Simulation summary

[HSE06-D3(BJ)//r2SCAN+rVV10] Cl-terminated Si0.5Ge0.5(100)-(2×1) with one Cl per dimer atom, etch step (*Ge)(*Si)GeCl2 → the surface without it + GeCl2(g) (GeCl2 leaving; once the site has reacted with 1 HCl), at the Ge that starts bonded to Cl at 2.17, Cl at 2.18, Si at 2.41 and Ge at 2.45 Å, whose 2.41 Å bond breaks, whose 2.45 Å bond breaks, 1.22 nm² cell (remark: not checked against measurements; includes the strain of a crowded layer; one random arrangement of the alloy): reaction energy to the pre-desorption adsorbed state = 1.45 eV
[optB88-vdW//rev-vdW-DF2] the reaction Al(N(CH3)2)2(acac)* → Al(N(CH3)2)2* + acac* on Al-terminated NiAl(100), acac: acetylacetonate (remark: this method puts whole depositions too far uphill): reaction energy at infinite separation of the adsorbed species = -0.12 eV
[optB88-vdW//rev-vdW-DF2] H2O* dissociation to OH* + H* on CH2CHCH2/Rh(111) with 3.0 CH2CHCH2 species/nm², 1.01 nm² surface supercell (remark: not checked against measurements): reaction energy at infinite separation of the adsorbed species = -0.03 eV
[r2SCAN+rVV10//rev-vdW-DF2] the reaction Al(CH3CH(CH2)CH3)I* → AlI* + CH3CH(CH2)CH3* on Al/Cu-terminated η2-CuAl(001) (axes b < c < a) (remark: this method puts whole depositions too far uphill): reaction energy at infinite separation of the adsorbed species = -0.08 eV
[rev-vdW-DF2//r2SCAN+rVV10] bare monoclinic ZrO2(-111), reaction TiCl3* → TiCl2* + Cl* (further dissociation; following TiCl4 → TiCl3* + Cl*; the grafted Ti is bonded to two O of the surface), 1.33 nm² cell (remark: not checked against measurements): reaction energy (ΔE_rxn) = -0.08 eV
[rev-vdW-DF2] decomposition of adsorbed SiBrCl3 to adsorbed SiCl3 and adsorbed Br on silicon-terminated HfSi(210) (indexed with b < c < a) (remark: not checked against measurements): reaction energy at infinite separation of the adsorbed species = -2.24 eV
[rev-vdW-DF2] *Hf(NH)F3 → *HfNF3 + *H on the Hf/N-terminated HfN(100) facet (remark: this method puts whole depositions too far uphill): reaction energy at infinite separation of the adsorbed species = 0.25 eV
[PBE0-D3(BJ) on r2SCAN+rVV10 geometries] Si40O40N18C10H14 model of amorphous SiOCN with 11 at.% hydrogen, reaction Si-O + CH3OH → Si-OCH3 + H-O of one molecule with one Si-O bond, lowest identified by screening such bonds (remark: the same calculation in r2SCAN+rVV10 missed its lab check on reaction energies; the glass is a bond-switching model): energy of reaction from the separated gas molecule and glass, negative when energetically favored = -0.98 eV
[RPBE//rev-vdW-DF2] elementary step CH2NN* + * → CH2* + N2* on Pt(111) (remark: not checked against measurements): reaction energy at infinite separation of the adsorbed species = -0.95 eV
[RPBE//rev-vdW-DF2] loss of one O atom from adsorbed CCHCHCO to the Ir(100) surface, leaving CCHCHC* and O* (remark: not checked against measurements): reaction energy at infinite separation of the adsorbed species = 0.31 eV
[rev-vdW-DF2//r2SCAN+rVV10] InP(110) at zero adsorbate coverage, etch step *PH2 + *PH → *P + PH3(g) (PH3 forming from PH2 and a neighbouring PH; once the site has reacted with 3 HCl), surface unit cell of 1.47 nm² (remark: not checked against measurements; other bonds change too; the initial surface may have a lower form; the reference surface relaxed to a lower form): ΔEr to the separated products at the best site found = 0.88 eV
[optB88-vdW//rev-vdW-DF2] *CH3NC(CH3)NCH2 → *CH3NC(CH3)NCH + *H on the Al/Ru-terminated RuAl(110) facet (remark: not checked against measurements): reaction energy at infinite separation of the adsorbed species = -0.51 eV
[RPBE//rev-vdW-DF2] elementary step CH2C(C)CH2* + * → CH2CC* + CH2* on Al-terminated Ni2Al3(10-11) (remark: not checked against measurements): reaction energy at infinite separation of the adsorbed species = 0.22 eV
[RPBE//rev-vdW-DF2] the reaction NH3* → NH2* + H* on Si-terminated Mo5Si3(110) (remark: not checked against measurements): reaction energy at infinite separation of the adsorbed species = -0.74 eV
[r2SCAN on r2SCAN+rVV10 geometries] La2Si2O7 in non-crystalline form, reaction La-O + H2 → La-H + H-O of one molecule with one La-O bond, lowest identified by screening such bonds (remark: the same calculation in r2SCAN+rVV10 missed its lab check on reaction energies; a learned potential made the glass; the search is unsure in glasses with a metal; the attacked bond doesn't fully break): energy of reaction from the separated gas molecule and glass, negative when energetically favored = -0.09 eV
[rev-vdW-DF2//r2SCAN+rVV10] TiN(100) at zero adsorbate coverage, etch step *NH2 + *NH → *N + NH3(g) (NH3 forming from NH2 and a neighbouring NH; once the site has reacted with 3 HF), surface unit cell of 1.16 nm² (remark: not checked against measurements; the initial surface may have a lower form; the reference surface relaxed to a lower form): net reaction energy after product desorption = 0.84 eV, energy change of the surface reaction up to the adsorbed products, without desorption = -0.65 eV
[optB88-vdW//rev-vdW-DF2] HCHO* dissociation to HCO* + H* on C2H5/Ru(0001) with 5.9 C2H5 species/nm², 1.02 nm² surface supercell (remark: not checked against measurements; the layer rearranges into a higher form than its reference, and a lower one may exist; an adsorbed state may be short-lived): reaction energy at infinite separation of the adsorbed species = -0.25 eV
[optB88-vdW//rev-vdW-DF2] the reaction cyclo[C(CH2CH3)(SiH)CHCHCHCH]* → (EtCp)* + SiH* on Co/Si-terminated CoSi2(110) (remark: not checked against measurements): reaction energy at infinite separation of the adsorbed species = -0.15 eV